formula & space group & theory & computed excess of the least direct gap over the band gap, by the optimally tuned hybrid [eV] \\
\hline
barium monoxide & I4/m, tetragonal & an optimally tuned hybrid (PBE-based, with a spin-orbit correction) & 0.00 \\